crystal  system  functional  remark  Mo–C distance in the transition state, breaking bond [Å]  modulus of the imaginary harmonic frequency of the transition structure on a rigid slab [1/cm]  Bader charge on the adsorbate in the transition state (net) [e]  change in forward activation energy on including zero-point energy [eV]
the reaction Mo(cyclo[C(CHCH3)CHCHCHCHCH])(PhEt)* → Mo(PhEt)* + cyclo[C(CHCH3)CHCHCHCHCH]* on Mo(110)  PhEt: ethylbenzene  rev-vdW-DF2  the barrier may be far too high, as the path may not begin at the reactant's lowest pose  2.95  72  -1.26  0.09